DFT results

thermal ALD cycle MoOF4 / purge / H2O / purge for Mo on Mo(110), doses: 10 Pa for 2 s then 100 Pa for 10 s, with 5 s purges | a mean-field microkinetic model on RPBE//rev-vdW-DF2 (worse than guessing on published processes) (remark: this model missed its lab check; saturation is unsure, as dense layers rebuild the surface; no growth of Mo, with solid Mo4O11 favoured; that may be false, as this functional puts deposition too far uphill) | net GPC (Mo, 300 °C) 0.00 atoms/nm² | net GPC (Mo, 400 °C) 0.00 atoms/nm²